gas-phase reaction e + CHFI2 → CHFI + I⁺ + 2e by PBE0-D3(BJ)//ωB97X-D3(BJ) → 0 K thermochemical threshold energy 12.40 eV
dissociative electron capture by gaseous TiHCl to give TiH + Cl⁻ by PBE0-D3(BJ)//ωB97X-D3(BJ) (remark: not checked against measurements) → 0 K thermochemical threshold energy 1.27 eV
the gas-phase dissociative electron attachment e⁻ + Rh(NH3) → Rh⁻ + NH3 by B2GP-PLYP-D3(BJ)//ωB97X-D3(BJ) (remark: not checked against measurements; an atom's spin-orbit lowering may be too small) → 0 K thermochemical threshold energy -0.09 eV
dissociative electron ionisation of an isolated SF2 molecule into SF⁺, atomic fluorine and 2 outgoing electrons by ωB97M-V//ωB97X-D3(BJ) (remark: not checked against measurements) → 0 K thermochemical threshold energy 14.03 eV
dissociative electron capture by gaseous GaH2I to give GaHI⁻ and atomic hydrogen by B2GP-PLYP-D3(BJ)//ωB97X-D3(BJ) (remark: not checked against measurements) → 0 K thermochemical threshold energy 1.07 eV
gas-phase dissociative electron attachment e⁻ + BHMeCl → BMeCl + H⁻ by ωB97M-V//ωB97X-D3(BJ) (remark: not checked against measurements) → 0 K thermochemical threshold energy 3.72 eV
gas-phase dissociative ionization e⁻ + SiH(OMe) → Si(OMe)⁺ + H + 2 e⁻ by PBE0-D3(BJ)//ωB97X-D3(BJ) (remark: not checked against measurements) → 0 K thermochemical threshold energy 9.37 eV
gas-phase ion-pair formation e⁻ + 4-NCC6H4NH2 → C7H5N2⁺ (SMILES N#Cc1ccc([NH])cc1) + H⁻ + e⁻, parent molecule: 4-aminobenzonitrile by B2GP-PLYP-D3(BJ)//ωB97X-D3(BJ) (remark: not checked against measurements) → 0 K thermochemical threshold energy 11.91 eV
the gas-phase dissociative ionization e⁻ + EtC≡CEt → CH3CHCCCH2CH3 + H⁺ + 2 e⁻, parent molecule: 3-hexyne by CCSD(T)//ωB97X-D3(BJ) → 0 K thermochemical threshold energy 17.35 eV
gas-phase ion-pair formation e⁻ + BMeI2 → BI2⁺ + CH3⁻ + e⁻ by PBE0-D3(BJ)//ωB97X-D3(BJ) (remark: not checked against measurements) → 0 K thermochemical threshold energy 11.23 eV
the gas-phase dissociative electron attachment e⁻ + Se(OH) → Se + OH⁻ by CCSD(T)//ωB97X-D3(BJ) (remark: not checked against measurements) → 0 K thermochemical threshold energy 0.99 eV
gas-phase dissociative ionization e⁻ + AlCl(NMe3) → Al(NMe3)⁺ + Cl + 2 e⁻ by CCSD(T)//ωB97X-D3(BJ) (remark: not checked against measurements) → 0 K thermochemical threshold energy 9.79 eV
the gas-phase dissociative ionization e⁻ + RuO2I2 → RuO2I + I⁺ + 2 e⁻ by B2GP-PLYP-D3(BJ)//ωB97X-D3(BJ) (remark: not checked against measurements; includes a large, rough spin-orbit shift) → 0 K thermochemical threshold energy 12.15 eV
gas-phase dissociative ionization e⁻ + InMe(OtBu) → InMe⁺ + OtBu + 2 e⁻ by B2GP-PLYP-D3(BJ)//ωB97X-D3(BJ) (remark: not checked against measurements) → 0 K thermochemical threshold energy 9.33 eV
gas-phase dissociative electron attachment e⁻ + InCl2(SMe) → InCl2⁻ + SMe by r²SCAN-D4//ωB97X-D3(BJ) (remark: not checked against measurements) → 0 K thermochemical threshold energy -0.55 eV
gas-phase dissociative ionization e⁻ + SiH3(OSiMe3) → SiH2(OSiMe3) + H⁺ + 2 e⁻ by B2GP-PLYP-D3(BJ)//ωB97X-D3(BJ) (remark: not checked against measurements) → 0 K thermochemical threshold energy 17.43 eV
electron-induced fragmentation of gas-phase HfF into F⁺, a neutral hafnium atom and 2 outgoing electrons by r²SCAN-D4//ωB97X-D3(BJ) (remark: not checked against measurements; an atom's spin-orbit lowering may be too small) → 0 K thermochemical threshold energy 24.42 eV
gas-phase dissociative ionization e⁻ + Hf(OtBu)4 → Hf(OtBu)3⁺ + OtBu + 2 e⁻ by PBE0-D3(BJ)//ωB97X-D3(BJ) (remark: not checked against measurements) → 0 K thermochemical threshold energy 10.66 eV
the gas-phase dissociative electron attachment e⁻ + SiOF2 → SiOF⁻ + F by CCSD(T)//ωB97X-D3(BJ) (remark: not checked against measurements) → 0 K thermochemical threshold energy 3.27 eV
gas-phase reaction e + AsOF3 → AsOF2 + F⁺ + 2e by PBE0-D3(BJ)//ωB97X-D3(BJ) (remark: not checked against measurements) → 0 K thermochemical threshold energy 21.57 eV
gas-phase dissociative electron attachment e⁻ + GeMe2F → GeMe2⁻ + F by CCSD(T)//ωB97X-D3(BJ) (remark: not checked against measurements) → 0 K thermochemical threshold energy 3.81 eV
dissociative electron ionisation of an isolated ReOCl molecule into ReO⁺, atomic chlorine and 2 outgoing electrons by CCSD(T)//ωB97X-D3(BJ) (remark: not checked against measurements; some of this molecule's thresholds have a large triples correction; a ground state's spin is unsure) → 0 K thermochemical threshold energy 13.13 eV
dissociative electron capture by gaseous CrO(OH) to give Cr(OH) + O⁻ by CCSD(T)//ωB97X-D3(BJ) (remark: not checked against measurements; some of this molecule's thresholds have a large triples correction) → 0 K thermochemical threshold energy 4.25 eV
the gas-phase dissociative electron attachment e⁻ + InH2(AsH3) → InH(AsH3) + H⁻ by ωB97M-V//ωB97X-D3(BJ) (remark: not checked against measurements) → 0 K thermochemical threshold energy 0.79 eV
the gas-phase dissociative ionization e⁻ + Co(CO)(NO)(N2) → Co(NO)(N2) + CO⁺ + 2 e⁻ by ωB97M-V//ωB97X-D3(BJ) (remark: not checked against measurements; spin-contaminated) → 0 K thermochemical threshold energy 15.50 eV
gas-phase dissociative ionization e⁻ + (CH2SiH2)3 → C3H11Si3⁺ (SMILES [CH]1[SiH2]C[SiH2]C[SiH2]1) (rearranged) + H + 2 e⁻, parent molecule: 1,3,5-trisilacyclohexane by r²SCAN-D4//ωB97X-D3(BJ) (remark: not checked against measurements) → 0 K thermochemical threshold energy 9.95 eV
gas-phase dissociative ionization e⁻ + Ru(allyl)Br(CO)3 → Ru(allyl)Br(CO)2 + CO⁺ + 2 e⁻ by r²SCAN-D4//ωB97X-D3(BJ) (remark: not checked against measurements) → 0 K thermochemical threshold energy 15.41 eV
dissociative electron ionisation of an isolated ClO2 molecule into ClO⁺, atomic oxygen and 2 outgoing electrons by PBE0-D3(BJ)//ωB97X-D3(BJ) (remark: not checked against measurements) → 0 K thermochemical threshold energy 13.36 eV
gas-phase dissociative ionization e⁻ + GeEt3Cl → GeEt3⁺ + Cl + 2 e⁻ by ωB97M-V//ωB97X-D3(BJ) (remark: not checked against measurements) → 0 K thermochemical threshold energy 10.56 eV
the gas-phase ion-pair formation e⁻ + Zr(OH)3 → Zr(OH)2⁺ + OH⁻ + e⁻ by CCSD(T)//ωB97X-D3(BJ) (remark: not checked against measurements) → 0 K thermochemical threshold energy 10.16 eV
gas-phase dissociative ionization e⁻ + RuMeCl2 → RuMeCl⁺ + Cl + 2 e⁻ by ωB97M-V//ωB97X-D3(BJ) (remark: not checked against measurements) → 0 K thermochemical threshold energy 11.77 eV
the gas-phase dissociative electron attachment e⁻ + AsO2F → AsOF + O⁻ by CCSD(T)//ωB97X-D3(BJ) (remark: not checked against measurements) → 0 K thermochemical threshold energy 1.34 eV